Task: estimate the GGA-PBEsol result for Mg2Cd2ZnS5 (100) [Imm2, No. 44] (d_slab = 8.0 Å).
Answer: E_surf 0.51 J/m^2

Q: What does MACE-MPA-0 (machine-learned potential) give for Ni2GaS3 (010) [Cc, No. 9] (d_slab = 5.4 Å)?
A: The E_surf is 0.47 J/m^2.

Q: What does MACE-MPA-0 (machine-learned potential) give for CoIn2 (101) [I4/mcm, No. 140] (d_slab = 10.5 Å) (remark: doubtful: the cells may differ in a second way, such as a distortion that only some of them made, so their differences needn't come from the stated change)?
A: The E_surf is 0.89 J/m^2.

Task: estimate the HSE result for Hf3Sb (110) [I-4, No. 82] (d_slab = 15.7 Å) (remark: doubtful: it includes the strain energy of another functional's geometry).
Answer: E_surf 1.58 J/m^2

Q: What does DFT-LDA give for InGeTe3 (100) [P21/m, No. 11] (d_slab = 11.1 Å)?
A: The E_surf is 0.24 J/m^2.

Task: estimate the MACE-MPA-0 (machine-learned potential) result for the (100) surface of NdZnAsO [P4/nmm] (8.0 Å film).
Answer: E_surf 0.90 J/m^2

Q: What does HSE give for the (11-20) surface of NiAgCu2 [R-3m] (3.9 Å film) (remark: doubtful: it includes the strain energy of another functional's geometry)?
A: The E_surf is 0.96 J/m^2.

Task: estimate the HSE12s+SOC result for TaWGe2Si2 (110) [P4/mmm, No. 123] (d_slab = 4.6 Å) (remark: doubtful: it includes the strain energy of another functional's geometry).
Answer: E_surf 2.03 J/m^2

Task: estimate the r2SCAN+SOC result for the (100) surface of LaPtAuSi2 [P4/nmm] (8.6 Å film) (remark: doubtful: it includes the strain energy of another functional's geometry).
Answer: E_surf 1.37 J/m^2

Task: estimate the PET-OMat-S (machine-learned potential) result for Pd3NiZn2 (010) [Cmmm, No. 65] (d_slab = 12.7 Å).
Answer: E_surf 1.31 J/m^2

Q: What does DFT-LDA give for Nb6WMo5 (001) [Immm, No. 71] (d_slab = 13.6 Å) (remark: doubtful: it includes the strain energy of another functional's geometry)?
A: The E_surf is 3.09 J/m^2.

Task: estimate the HSE result for AlB5N6 (100) [C2, No. 5] (d_slab = 11.9 Å).
Answer: E_surf 2.31 J/m^2

Q: What does DFT-LDA give for NaRhSe2 (11-20) [R-3m, No. 166] (d_slab = 5.7 Å) (remark: doubtful: it includes the strain energy of another functional's geometry)?
A: The E_surf is 0.96 J/m^2.

Task: estimate the GGA-PBEsol result for the (100) surface of TaW4 [I4/m] (7.1 Å film).
Answer: E_surf 3.91 J/m^2

Q: What does r²SCAN give for CaIrO4 (010) [P21/c, No. 14] (d_slab = 7.7 Å)?
A: The E_surf is 0.79 J/m^2.

Q: What does GGA-PBEsol give for Hf2CoSi2 (010) [C2/m, No. 12] (d_slab = 3.8 Å)?
A: The E_surf is 2.59 J/m^2.

Task: estimate the HSE result for V4Cr3 (010) [Cm, No. 8] (d_slab = 5.8 Å) (remark: doubtful: it includes the strain energy of another functional's geometry).
Answer: E_surf 3.34 J/m^2

Q: What does PET-OMat-S (machine-learned potential) give for CoNi3 (10-10) [R-3m, No. 166] (d_slab = 6.4 Å)?
A: The E_surf is 2.42 J/m^2.

Task: estimate the BEEF-vdW result for Ca4AuSnN2 (010) [Amm2, No. 38] (d_slab = 8.7 Å) (remark: doubtful: it includes the strain energy of another functional's geometry).
Answer: E_surf 1.05 J/m^2

Q: What does HISS give for Co2Cu2Al (101) [I4/mmm, No. 139] (d_slab = 8.2 Å) (remark: doubtful: it includes the strain energy of another functional's geometry)?
A: The E_surf is 1.32 J/m^2.

Q: What does HSE12+SOC give for BaAlSiF (101) [P4/nmm, No. 129] (d_slab = 11.5 Å) (remark: doubtful: it includes the strain energy of another functional's geometry)?
A: The E_surf is 0.62 J/m^2.

Q: What does MACE-MPA-0 (machine-learned potential) give for CdSn4Te5 (110) [I4, No. 79] (d_slab = 7.0 Å)?
A: The E_surf is 0.17 J/m^2.

Task: estimate the HSE result for Ti8Ta (110) [I4/mmm, No. 139] (d_slab = 12.2 Å) (remark: doubtful: it includes the strain energy of another functional's geometry).
Answer: E_surf 1.83 J/m^2

Q: What does GGA-PBEsol give for orthorhombic-I hafnium oxide (010) (d_slab = 5.0 Å)?
A: The E_surf is 1.75 J/m^2.

Task: estimate the HSE result for RhPt2Ni2Al5 (110) [P4/mmm, No. 123] (d_slab = 6.2 Å) (remark: doubtful: it includes the strain energy of another functional's geometry).
Answer: E_surf 1.54 J/m^2

Q: What does PET-MAD-S 1.6 (machine-learned potential) give for In2Al3Sb5 (100) [I-4m2, No. 119] (d_slab = 8.9 Å)?
A: The E_surf is 0.56 J/m^2.

Task: estimate the HSE result for Ag2In2GeO6 (010) [C2/m, No. 12] (d_slab = 9.5 Å).
Answer: E_surf 1.00 J/m^2

Q: What does PET-OMat-S (machine-learned potential) give for Cu3In (100) [I4/mmm, No. 139] (d_slab = 5.7 Å)?
A: The E_surf is 1.15 J/m^2.

Task: estimate the rev-vdW-DF2 result for Cu3Al (11-20) [P3m1, No. 156] (d_slab = 6.6 Å) (remark: doubtful: it includes the strain energy of another functional's geometry).
Answer: E_surf 1.43 J/m^2

Q: What does optB88-vdW give for the (001) surface of η-AuSn4 [Ccce] (6.5 Å film) (remark: doubtful: it includes the strain energy of another functional's geometry)?
A: The E_surf is 0.53 J/m^2.

Task: estimate the DFT-LDA result for the (100) surface of NbSiSb [P4/nmm] (7.3 Å film) (remark: doubtful: it includes the strain energy of another functional's geometry).
Answer: E_surf 1.93 J/m^2

Q: What does r²SCAN give for the (010) surface of GaAlSSe2 [Cc] (11.5 Å film)?
A: The E_surf is 0.38 J/m^2.